Simulation summary

Task: estimate the HISS result for S on As's site next to a vacancy of As in zinc-blende GaAs (F-43m) (net spin 0 μB at charge +2 and 1 μB at charge +1) (remark: one charge is never the lowest (negative U); the pair isn't bound at some charges).
Answer: mass-weighted structural difference ΔQ = (Σ m_i ΔR_i²)^½ between charge states +2 and +1 9.28 amu^½ Å and maximum atomic displacement between charge states +2 and +1 0.76 angstrom

Q: What does HSE06 give for a substitutional Ni dopant (Ni_C) in diamond (C) (charge -1, spin 3/2, about Td symmetry, nucleus: C with 4 C at 1.50 to 1.55 Å, 2.56 Å from the atom with the most spin, mean of 12 alike)?
A: The smallest-magnitude principal value of the ¹³C hyperfine tensor is 0.12 MHz, the intermediate-magnitude principal value of the ¹³C hyperfine tensor is -2.14 MHz, the principal ¹³C hyperfine coupling constant of largest magnitude is -2.72 MHz and the core spin-polarisation contribution to the ¹³C Fermi contact term is 0.21 MHz.

Q: What does BEEF-vdW on rev-vdW-DF2 geometries give for an ordered monolayer of the silanetriol C11H26O3Si (O-H* + R-Si(OH)3 → O-Si(OH)2R* + H2O, R = undecyl) on 4H-SiC(0001), with one OH on each top Si atom (4.88 molecules per nm², 2 per cell) (remark: this kind of calculation missed its lab check; on the hexagonally stacked one of this polytype's two terraces; such changes were mostly too negative; the silanes aren't cross-linked; the uncoated slab has two close forms, which differ in work function)?
A: The coating-induced vacuum level shift without band bending is 0.64 eV.

Q: What does rev-vdW-DF2 give for the band of the symmetric C-H stretch of CH3 bonded to N (one mode per cell) at the reacting site after the step NMe2* → NMe* + CH3* (earlier: NMe2 is adsorbed alone) on bare Mo(110) (1.1 nm² cell) (remark: not checked against measurements; the product may have lower forms)?
A: The IR intensity per cell with the field normal to the surface is 22 km/mol.

Q: What does HSE06 on r2SCAN geometries give for a Ga atom (with a share of the trapped electrons; neighbours O at 1.89, 1.90 and 1.93 Å; nearest metal Ga at 2.52 Å; 4.05 Å from the defect) at an O vacancy holding one H (charge -1; as H on metal; the missing O was bonded to 3 Ga; nearest metals Ga at 2.0 Å, Ga at 2.0 Å, Ga at 2.6 Å, Ga at 2.7 Å and Ga at 3.0 Å) in amorphous-phase Ga2O3 (remark: such values missed their lab check; a learned potential made the glass; metals trap two of the electrons)?
A: The quadrupole interaction constant C_Q of the ⁷¹Ga nucleus is -19.5 MHz and the quadrupolar asymmetry is 0.55.

Task: estimate the r2SCAN with semicore states result for a Ga atom (bonded to 4 O at 1.86 to 1.88 Å) in amorphous In-Ga-Zn-O (In:Ga:Zn = 1:2:1) (sample 7, generated by quenching, no defect introduced) (remark: such values missed their lab check; a learned potential made the glass).
Answer: quadrupole interaction constant C_Q of the ⁷¹Ga nucleus 14.5 MHz

Task: estimate the PBEsol on r2SCAN geometries result for V dissolved in molybdenum nitride MoN (#62) (rich limits from the elemental reference phases or the onset of spontaneous vacancy formation, neglecting secondary compound phases) (remark: the same calculation in r2SCAN missed its lab check; the perfect host can distort, which makes this less sure; this route is in doubt).
Answer: activation energy for Mo-vacancy-mediated diffusion at equilibrium under Mo-rich conditions, referenced to the most stable site 3.73 eV and equilibrium activation energy Q for diffusion via Mo vacancies in the N-rich limit, measured from its lowest-energy site 2.66 eV

Task: estimate the HISS result for interstitial O near the interface of amorphous SiO2 on amorphous InGaZnO4 (model 2) (4.0 Å into the amorphous InGaZnO4 from interface 2, bonded to 2 In + 1 Zn at charge +1, bonded to 2 In + 1 Zn at charge -2) (remark: one site in one model; the defect moves or rebonds away from this site; not converged with the cell's size; its depth differs with its charge; the same calculation in HSE06 missed its lab check).
Answer: U_eff (q = 0) 1.03 eV and U_eff (q = -1) -0.66 eV

Task: estimate the B3LYP-D4/C-PCM result for the first transition state in the aqueous cleavage of the Si-H bond of Si(SiH3)3-H (a cluster model of silicon) by F⁻ (4 further explicit waters, etchant at 1 mol/L, associative path; at this point: Si-F forms).
Answer: Si–H distance to the leaving group 1.487 angstrom, unsigned wavenumber of the imaginary mode 75 cm^-1, forming Si–F bond distance 2.098 angstrom and angle θ between the incipient bond and the bond to the leaving group (LG) 82 °

Task: estimate the r2SCAN+rVV10 on rev-vdW-DF2 geometries result for an ordered monolayer of the carboxylic acid C19H38O2 (R-COOH → RCOO* + ½ H2, R = octadecyl) on bare Ru(0001) (5.29 molecules per nm², 1 per cell) (remark: not checked against measurements).
Answer: energy change per molecule on reaction of the gas with the uncoated surface (negative if energy is released) -2.80 eV and work function of the surface without the monolayer 5.16 eV

Q: What does HSE06 give for the F-Lu pair (F_O–Lu_Hf) in monoclinic HfO2 (on O bonded to 3 Hf at 2.08 Å on average, magnetization 0 μB per cell at charge 0 and 1 μB per cell at charge -1) (remark: depends on the cell's size)?
A: The mass-weighted structural difference ΔQ = (Σ m_i ΔR_i²)^½ between charge states 0 and -1 is 2.33 amu^½ Å and the maximum atomic displacement between charge states 0 and -1 is 0.19 angstrom.

Q: What does r2SCAN give for He hopping between interstitial positions in Mo3Al intermetallic (#223) (rate-limiting transition state for 3D diffusion, He with 3 Mo and 1 Al neighbors)?
A: The partial charge on helium from Bader analysis is -0.21 e and the He Bader volume is 3.7 Å3.

Q: What does r2SCAN-D4//ωB97X-D3(BJ) give for the gas-phase abstraction reaction of Si(CH3)4 with CF3 to give Si(CH2)(CH3)3 and CHF3?
A: The enthalpy change of the reaction at 298 K is -14.7 kJ/mol.

Q: What does r2SCAN+rVV10 give for the etch step (*Ge)GeH2(OH) + HCl(g) → *GeH + GeH2Cl(OH)(g) (HCl breaking the last Ge-Ge back bond) on H-Ge(111) surface with each top Ge atom singly terminated (1.25 nm² surface cell) (remark: its k-points omit Γ, so the gap may be too wide)?
A: The calculated E_g of the thin slab before reaction, surface states included is 1.49 eV, the calculated transition-state bandgap of the thin slab with surface states is 1.49 eV and the calculated thin-slab band gap including surface states after the reaction step and removal of any gaseous product is 1.49 eV.

Q: What does r2SCAN give for a Zn atom (bonded to 4 O; 3.95 Å from the defect) at an O vacancy holding one H (charge +1; as H on metal; the missing O was bonded to 1 Ga and 2 Zn; nearest metals Ga at 1.8 Å, Zn at 1.9 Å, Zn at 2.6 Å, Zn at 3.4 Å and Ga at 3.4 Å) in amorphous Ga-Zn-O with Ga:Zn = 1:2 (remark: not checked against measurements; a learned potential made the glass; without the cell's charged background, about 0.2 eV higher per unit of positive charge; with the core hole its sign may differ)?
A: The Zn 1s binding energy shift in the initial-state approximation, relative to the Zn mean in the pristine film is -0.16 eV and the initial-state Zn 1s core-level shift (CLS) from the same atom's binding energy in the pristine structure is 0.03 eV.

Q: What does HSE06 give for a dangling bond on an N atom bonded to three Ga, near the HfO2–GaN(0001) interface (1.2 Å into the GaN from interface 2, the N face, (000-1), of GaN against HfO2, total charge +1, reaction: among the atoms of N-H + H on an anion, a step that breaks N-H and O-H and forms N-H and O-H) (remark: one path at one site in one model; not checked against measurements)?
A: The initial-state energy relative to an isolated neutral dangling bond, gas-phase H2 and a hole at the valence-band maximum of GaN is -4.08 eV and the final-state energy relative to the isolated neutral dangling bond, gas-phase H2 and a hole at the GaN VBM is -4.08 eV.